Simulation summary

| Formula | Space group | Case | Theory | Remark | Result |
|---|---|---|---|---|---|
| isolated neutral Si–Ni diatomic system | - | different orbitals for different spins, lowest state found | scalar-relativistic r²SCAN | - | expectation value of the S² operator with the atoms 1.8 Å apart 0.00 |
| gas-phase cleavage of the Ni⁺–S bond in NiS⁺ to give Ni⁺ and S | - | - | ωB97M-V//ωB97X-D3(BJ) | not checked against measurements | dissociation energy D_0 2.28 eV |
| amorphous mixed oxide of indium, gallium and zinc in the atomic proportions 2:1:2 | - | In atom (bonded to 4 O; 2.44 Å from the defect) at interstitial H (charge +1; as a hydroxyl; nearest metals Ga at 2.4 Å, In at 2.4 Å, In at 2.7 Å, Zn at 2.8 Å and Zn at 3.0 Å) | r2SCAN meta-GGA | not checked against measurements; a learned potential made the glass; without the cell's charged background, about 0.2 eV higher per unit of positive charge; with the core hole its sign may differ | In 1s XPS binding energy shift (initial-state approximation) referenced to the mean of all In sites in the defect-free film 0.39 eV; initial-state In 1s core-level binding energy shift relative to the same atom in the defect-free structure 0.45 eV |
| OH-terminated α-Al2O3(0001) with 15.3 bridging OH nm⁻² | - | band of the O-H stretch of hydrogen-bonded OH bonded to two Al (one mode per cell) at the reacting site before the step O-H* + Hf(OMe)4 → O-Hf(OMe)3* + MeOH, lateral cell size 1.4 nm² | DFT (PBEsol) | such values missed their lab check in r2SCAN+rVV10 | harmonic normal-mode frequency 3403 1/cm |
| O-covered Al(100) at a coverage of 18.9 O atoms/nm², starting from the clean surface | - | lateral cell area of 1.27 nm² | rev-vdW-DF2//r²SCAN+rVV10 | a rebuilt layer, which a real surface needn't reach; r2SCAN+rVV10 missed its lab check on level shifts | Φ 3.75 eV; work-function difference, modified minus unmodified surface -0.69 eV |
| wurtzite Al0.67Sc0.33N(0001) film sandwiched between two Pt(111) electrodes under short-circuit boundary conditions | - | 8 cation planes thick, ordered alloy with zigzag chains of the rarer cation, at -2% biaxial strain, fcc Pt strained to fit the film, abrupt single-domain model | PBEsol on r²SCAN+rVV10 geometries | not checked against measurements | out-of-plane electric field E_z inside the film (negative if antiparallel to P) 2.2 MV/cm |
| NbOI2-type monolayer of NbOCl2 in its polar form | - | doped by two symmetric gates, carriers at 300 K, atoms held fixed | PBEsol with spin-orbit coupling | not checked against measurements; rough if the carriers fill a light pocket | E_F − E_VBM at a hole doping of 10×10¹³ cm⁻² 6 meV; E_F − E_VBM at a hole doping of 3×10¹³ cm⁻² 34 meV; E_F − E_VBM at a hole doping of 1×10¹³ cm⁻² 62 meV; Fermi-level offset E_F − E_c at an n-type sheet carrier concentration of 1×10¹³ cm⁻² 17 meV; Fermi-level offset E_F − E_c at an n-type sheet carrier concentration of 3×10¹³ cm⁻² 75 meV |
| gaseous GaMe2(GeH3)⁻ | - | doublet, anion of: (germyl)dimethylgallium | ωB97X-D3(BJ) | - | distance between the central Ga atom and a coordinating C atom 2.031 Å; d(Ga–Ge) 2.481 Å; C-Ga-C bond angle 111 degrees; θ_min(C–Ga–Ge) 109 degrees; ∠(C–Ga–Ge)_max 110 degrees |
| TiN(111) having a complete layer of O at the next N positions with H on one O in three, as against amorphous HfO2 with 6.7 OH/nm² | - | initial uptake of tetrakis(dimethylamido)hafnium after the inhibitor butylphosphonic acid (100 Pa; a layer with a one-molecule gap in each cell wherever it stays), gas-phase precursor at a pressure of 10 Pa | transition-state theory on optB88-vdW//r²SCAN+rVV10 (no better than guessing on published processes) | r2SCAN+rVV10 missed its lab check on sticking probabilities; first steps on ideal surfaces, not a film's selectivity; one patch of a glass that a learned potential made; the limits are for a further step that takes 1 s or no time; this approach missed its lab check on selectivity; uptake on HfO2 may be too high; uptake on oxidised TiN is rough | lower limit of log10 of the uptake rate on oxidised TiN over that on HfO2 at 350 °C 0.0; upper limit of the common logarithm of the ratio of the uptake rate on oxidized TiN to that on HfO2 at 350 °C 1.7 |
| decomposition step of surface-bound cyclic C(CHCH2)CHCHCHCHCH to cyclic C(CHCH)CHCHCHCHCH plus adsorbed H on Ru(0001) | - | - | harmonic transition-state theory on RPBE//rev-vdW-DF2 | - | log10 k_fwd (s⁻¹) at 200 °C 8.2; log10 k_fwd (s⁻¹) at 300 °C 9.0; log10 k_fwd (s⁻¹) at 400 °C 9.6; log10(k_rev/s⁻¹) at 300 °C, per site at unit coverages 6.6; log10 γ at 300 °C, γ = reaction probability per gas-surface collision 0.0 |
| InGaZnO4 (IGZO) | No. 10 | F interstitial (F_i), ordered cation distribution, stable (not metastable) configuration for each charge state | r2SCAN meta-GGA | the same atoms are lower as another defect; the supercell may bias an open shell's anisotropy; not checked against measurements | linear strain dependence of the formation energy under in-plane biaxial tension on (001), defect charge +1, Fermi level pinned at the valence band edge -160 meV/%; ∂E_form/∂ε for [100] uniaxial loading with free lateral relaxation, tensile strain positive, charge +1, Fermi energy at the VBM -39 meV/% |
| clean W(110) | - | HfCl4 adsorbed on a full inhibitor layer of benzaldehyde (bound by benzaldehyde → C7H5O* + ½ H2; 2.0 per nm²), lateral cell area: 1.48 nm² | transition-state theory on rev-vdW-DF2//r²SCAN+rVV10 | not checked against measurements; the inhibitors move aside, over an unknown barrier; with estimated vibrations | Arrhenius E_a for molecular desorption at 250 °C 1.17 eV; log10(k_des/s⁻¹) for molecular desorption at 150 °C 4.4; log10(k_des/s⁻¹) for molecular desorption at 250 °C 7.1; log10(k_des/s⁻¹) for molecular desorption at 350 °C 8.9 |
| atomic Cl adlayer on Cu(111) | - | simulation cell of 0.9 nm² in the surface plane | optB88-vdW//rev-vdW-DF2 | at best metastable in rev-vdW-DF2; lies above a mixture of thinner and denser layers in rev-vdW-DF2 | mean formation energy per adsorbate at 11.1 per nm², against Cl2(g) -1.21 eV |
| breaking of the Si-N bond in a cluster model of SiCN, Si(OH)3-NHCH3, by HF with H3O⁺ participation in the aqueous phase | - | microsolvated by 3 additional H2O, c(preassociated etchant) = 1 mol/L, associative path | r²SCAN-D4/SMD//B3LYP-D4 | this method missed its lab check | Gibbs free energy of the reactant complex relative to the separated reactants at 25 °C -39.7 kJ/mol; Gibbs free energy of the first transition state (Si-F bond formation and H transfer) relative to the separated reactants at 25 °C -22.9 kJ/mol; ΔG(INT) vs. separated reactants (adduct, 25 °C) -71.9 kJ/mol; Gibbs free energy of TS2 (Si–N bond cleavage with H transfer) relative to the separated reactants at 25 °C -35.0 kJ/mol; ΔG(separated reactants → product complex) at 25 °C -122.8 kJ/mol |
| e + Sr(O2CH) → Sr+ + O2CH- + e (ion-pair production, gas phase) | - | - | B2GP-PLYP-D3(BJ)//ωB97X-D3(BJ) | not checked against measurements | thermochemical onset at 0 K 6.90 eV |
| gas-phase dipolar dissociation e⁻ + C2F2 → CF⁺ + CF⁻ + e⁻ | - | parent molecule: difluoroacetylene | PBE0-D3(BJ)//ωB97X-D3(BJ) | not checked against measurements | thermochemical onset at 0 K 13.90 eV |